Computed values

Within r²SCAN, K3Ho(PO4)2 [P21/m] is found to have a rms displacement at 298 K (K, a) of 0.109 Å, a rms displacement at 298 K (K, b) of 0.122 Å, a rms displacement at 298 K (K, c) of 0.106 Å, a rms displacement at 298 K (Ho, a) of 0.078 Å, a rms displacement at 298 K (Ho, b) of 0.075 Å and a rms displacement at 298 K (Ho, c) of 0.074 Å.